C<sub>4</sub>Si<sub>3</sub>Sn (space group Cm) was studied in r2SCAN meta-GGA, where its mean distance d<sub>avg</sub> of the 2 nearest atoms from the Sn site equals 2.308 angstrom.